clean p(2×2)-reconstructed Ge(100) surface with asymmetric dimers compared with amorphous SiO2 bearing 4.1 OH groups per nm², initial uptake of SiCl4 with no inhibitor, at 10 Pa precursor; transition-state theory on rev-vdW-DF2//r2SCAN+rVV10 (no better than guessing on published processes) (remark: this method missed its lab check on sticking probabilities; first steps on ideal surfaces, not a film's selectivity; one patch of a glass that a learned potential made; the limits are for a further step that takes 1 s or no time; the reference surface relaxed to a lower form; the slab has a lower form; this approach missed its lab check on selectivity; uptake on bare Ge may be too low); lower limit of log₁₀[r_uptake(bare Ge)/r_uptake(SiO2)] at 400 °C 3.6; lower limit of log₁₀[r_uptake(bare Ge)/r_uptake(SiO2)] at 500 °C 1.7; lower limit of log₁₀[r_uptake(bare Ge)/r_uptake(SiO2)] at 600 °C 0.3; high end of the range of log10(rate of uptake on adsorbate-free Ge / rate on SiO2) at 400 °C 5.2; high end of the range of log10(rate of uptake on adsorbate-free Ge / rate on SiO2) at 500 °C 4.8; high end of the range of log10(rate of uptake on adsorbate-free Ge / rate on SiO2) at 600 °C 4.5